Within HSE06, neutral antisite Ti on the Zn sublattice in N1 Sc2 Ti1 Zn1 [P4/mmm] (30-atom host supercell) is found to have an electronic density of states near the Fermi level (within about 0.4 eV) of 0.418 states/eV per atom.

Au substituting for Ir (site 2 of 5) in Hf3VIr12 [P4/mmm] (1 in 24) was studied in mBEEF, where its electronic density of states near the Fermi level (within about 0.4 eV) equals 0.601 states/eV per atom.

P substituting for C (site 2 of 3) in Ti4W4C5 [R3m] (1 in 10) was studied in r²SCAN+D3(BJ), where its electronic density of states near the Fermi level (within about 0.4 eV) equals 0.440 states/eV per atom.

Neutral antisite Cu on the Ga sublattice (5-fold site) in Cu1 Ga3 Pd4 Y2 [P-4m2] (40-atom host supercell) was studied in HISS, where its electronic density of states near the Fermi level (within about 0.4 eV) equals 0.381 states/eV per atom.

Within r²SCAN+SOC, neutral antisite Ga on the Si sublattice in ordered Ba0.5Ca0.5GaSi [P63/mmc] (36-atom host supercell) is found to have an electronic density of states near the Fermi level (within about 0.4 eV) of 0.355 states/eV per atom.

A neutral vacant O site (6-fold site) in Ba3 La1 O9 Sn2 [P-3m1] (30-atom host supercell) was studied in r²SCAN+rVV10, where its electronic density of states near the Fermi level (within about 0.4 eV) equals 0.000 states/eV per atom.

Within PBEsol, a Nb atom occupying an In lattice site in In1 Pd3 [Pm-3m] (site fraction 1/8) is found to have an electronic density of states near the Fermi level (within about 0.4 eV) of 0.643 states/eV per atom.

Within PBEsol, a neutral H interstitial in Cu7BiO12 [Im-3] (40-atom cell) is found to have an electronic density of states near the Fermi level (within about 0.4 eV) of 0.436 states/eV per atom.

Within r²SCAN+rVV10+SOC, Ga substituting for Zn in Ti2Pt3Zn2 [R-3m] (1 in 8) is found to have an electronic density of states near the Fermi level (within about 0.4 eV) of 0.526 states/eV per atom.

Within BEEF-vdW, Mg4Zr4Pd3Pt5 [Cm] is found to have an electronic density of states near the Fermi level (within about 0.4 eV) of 0.597 states/eV per atom and an energy of mixing ΔE_mix (reference states: MgZrPd2 and MgZrPt2, both in space group P63/mmc) of -13.97 meV per atom.

Within HISS, a neutral B interstitial in ZrCu3 [C2/m] (36-atom cell) is found to have an electronic density of states near the Fermi level (within about 0.4 eV) of 0.555 states/eV per atom.

Hg substituting for Zn in ZnNiGaO4 [Imma] (1 in 4) was studied in PBEsol, where its electronic density of states near the Fermi level (within about 0.4 eV) equals 0.275 states/eV per atom, its spin polarisation in the vicinity of the Fermi level equals 75.11 %, its total magnetization of the cell equals 3.946 Bohr magnetons and its largest local magnetic moment (spin contribution) equals 0.819 Bohr magnetons.